Computed values

Compound	System	Method	Remark	Highest filled level relative to the vacuum (on the atom's side) [eV]	Lowest empty level relative to the vacuum (on the atom's side) [eV]
Ga adatom on free-standing 1L 1H-WSe$_2$ with one top-face Se atom exchanged for O	adsorbed from above, 81-atom sheet supercell	r2SCAN+rVV10	the spin state depends on the k-mesh	-3.66	-3.58
single Zr atom on freestanding 1T-PtS$_2$ monolayer with two S vacancies at nearest sites on opposite faces	adatom at its adsorption site, supercell with 46 sheet atoms	HSE06+rVV10 on r2SCAN+rVV10 geometries	-	-5.96	-4.24
Nb adatom on free-standing 1L 1H-WSe$_2$ with one top-face Se atom exchanged for O	adsorbed from above, 81-atom sheet supercell	r2SCAN+rVV10	-	-4.01	-3.63
single Cs atom on freestanding 1T-PtS$_2$ monolayer with two S vacancies at nearest sites on opposite faces	adatom at its adsorption site, supercell with 46 sheet atoms	HSE06+rVV10 on r2SCAN+rVV10 geometries	-	-4.96	-3.75
one Sr atom on free-standing monolayer h-BN with a Stone-Wales defect	where it lands from above, in a periodic sheet of 72 atoms	HSE06+rVV10 on r2SCAN+rVV10 geometries	the atom heals the defect	-4.22	-1.74
individual Sb atom on a free-standing 1H-MoTe$_2$ membrane with a single-atom Mo vacancy	adatom at its adsorption site, supercell with 62 sheet atoms	HSE06+rVV10 on r2SCAN+rVV10 geometries	-	-4.99	-4.18
one Cs atom on free-standing monolayer 1T-PtSe2 with two Se vacancies, one in each face and as close as they can be	where it lands, in a periodic sheet of 46 atoms	HSE06+rVV10 on r2SCAN+rVV10 geometries	-	-4.66	-3.65
one Ca atom on free-standing monolayer 1H-WSe2 with a vacancy of one W and all its six Se neighbours	where it lands, in a periodic sheet of 74 atoms	r2SCAN+rVV10	-	-5.05	-4.78
Ca adatom on free-standing 1L 1H-WS$_2$ with one top-face S atom exchanged for O	adsorbed from above, 81-atom sheet supercell	HSE06+rVV10 on r2SCAN+rVV10 geometries	the spin state depends on the k-mesh	-3.73	-3.46
one Ca atom on free-standing monolayer 1T-HfSe2 with one Se vacancy in the upper face	where it lands from above, in a periodic sheet of 47 atoms	r2SCAN+rVV10	the spin state depends on the k-mesh	-4.26	-4.16
single Mg atom on freestanding 1H-phase MoTe$_2$ monolayer with two Te vacancies on opposite faces at nearest sites	adatom at its adsorption site, supercell with 61 sheet atoms	HSE06+rVV10 on r2SCAN+rVV10 geometries	-	-4.86	-3.84
one Nb atom on free-standing monolayer 1H-MoTe2 with O in place of one Te of the upper face	where it lands from above, in a periodic sheet of 63 atoms	HSE06+rVV10 on r2SCAN+rVV10 geometries	-	-4.51	-3.68
single Zr atom on suspended single-layer GaS with one V_S in the top face	adsorbed from above, 63-atom sheet supercell	HSE06+rVV10 on r2SCAN+rVV10 geometries	-	-5.42	-3.69
one Pt atom on free-standing monolayer 1H-MoS2 with two S vacancies, one in each face and as close as they can be, at 2% biaxial tension	where it lands, in a periodic sheet of 79 atoms	HSE06+rVV10 on r2SCAN+rVV10 geometries	-	-6.12	-4.69